{"compound": "T-phase (P4mm) PbZr0.5Ti0.5O3 (001) layer between two grounded Cu (001) contacts", "system": "16 cation planes thick, ending in (Zr,Ti)O2 below and PbO above, ordered alloy, fcc Cu strained to fit the film, single domain", "method": "RPBE on r2SCAN+rVV10 geometries", "remark": "not checked against measurements; an interface reacted; a band edge may be pinned at the Fermi level", "difference between the polarities in the two interfaces' mean electron barrier (polarized up minus down) [eV]": 0.47}
{"compound": "clean NiAl(110) surface", "system": "ordered monolayer of the phosphonic acid C8H19O3P (R-PO(OH)2 → RPO3H* + ½ H2, R = octyl), 4.33 molecules per nm², 1 per cell", "method": "optB88-vdW on rev-vdW-DF2 geometries", "remark": "not checked against measurements; noisy by about 0.05 eV", "work function of the uncoated surface [eV]": 4.92}
{"compound": "H loss from Co(CH2CHCH2)(CO)3* to give Co(CH2CHCH)(CO)3* and H* on the Si-terminated (111) facet of CoSi2 already carrying 8.1 Cl adatoms per nm²", "system": "1.49 nm² cell", "method": "r2SCAN+rVV10//rev-vdW-DF2", "remark": "the same calculation in rev-vdW-DF2 missed its lab check on clean surfaces' barriers; the barrier may be too high, as the path starts above the reactants' lowest state; the layer rearranges into a higher form than its reference, and a lower one may exist; it binds differently on the clean surface", "energy of the transition state less that on the clean surface, both relative to the gas [eV]": 2.70}
{"compound": "bare Au(111)", "system": "ordered monolayer of the phosphonic acid C6H6F9O3P (R-PO(OH)2 → RPO3H* + ½ H2, R = 1H,1H,2H,2H-perfluorohexyl), 2.75 molecules per nm², 1 per cell", "method": "rev-vdW-DF2", "remark": "this kind of calculation missed its lab check; such tilts were far too large; without the herringbone reconstruction", "tilt of the tails from the surface normal [degrees]": 55}